DFT results

Within r²SCAN, a neutral indium self-interstitial in In2Ga2PSb3 in R-3m (32-site supercell) is found to have a near-Fermi-level density of states (DOS, window half-width ≈ 0.4 eV) of 0.392 states/eV per atom.

Within HSE06, the CsAsH (010) surface in C2/m (thickness t = 5.6 Å) is found to have a CBM depth below vacuum of 0.75 eV.

Within r2SCAN+D3(BJ), an isolated sheet of InSbS2Se in P2_1/m (layer number N = 1) is found to have a CBM depth below vacuum of 4.21 eV.

Within PBEsol, KNaRu2O6 in C2/c (remark: not the ground state) is found to have a minimum interatomic distance of 1.735 Å.

Within MS-B86bl, Ta2NbSi2 in P4/mbm (remark: doubtful: it includes the strain energy of another functional's geometry) is found to have a heat of formation of -0.54 eV atom⁻¹.

the MgCd3Zn2S6 (10-10) surface in P31m (thickness t = 17.9 Å) was studied in HSE12, where its calculated energy gap equals 3.32 eV.

the La3PAs2 (001) surface in Immm (thickness t = 12.9 Å) was studied in SevenNet-l3i5 (machine-learned potential), where its surface energy per unit area equals 1.00 J/m2.

Zr5Al in P-62m was studied in PET-OMAD-S (machine-learned potential), where its elastic stiffness constant C44 equals 43.44 GPa, its max. Γ phonon freq. (computed cell) equals 259.8 cm-1, its ν_H equals 0.295, its polycrystalline longitudinal sound velocity equals 4.974 km/s, its aggregate shear-wave velocity V_S equals 2.683 km/s and its Debye temperature from elastic wave velocities equals 322.0 K.

Within r²SCAN, a neutral calcium vacancy (site 2 of 2) in Ca4YSe5 in I4/mmm (30-site supercell) is found to have a near-Fermi-level density of states (DOS, window half-width ≈ 0.4 eV) of 0.098 states/eV per atom.

Within r2SCAN+SOC, W substituting for Ti (site 3 of 3) in Ti5RhPd4 in P4/mmm (1 in 20) is found to have a near-Fermi-level density of states (DOS, window half-width ≈ 0.4 eV) of 1.095 states/eV per atom.

the LaRhGeO (100) surface in P4/nmm (thickness t = 6.2 Å) was studied in r²SCAN, where its mean NN distance equals 2.335 Å, its height difference between the highest and lowest nuclei in the film equals 4.192 Å and its minimum interatomic distance equals 2.286 Å.

Within r²SCAN, bromine incorporated on the tellurium sublattice (site 3 of 3) in La6GeTe5 in C2/m (1 out of 15) is found to have a near-Fermi-level density of states (DOS, window half-width ≈ 0.4 eV) of 0.566 states/eV per atom.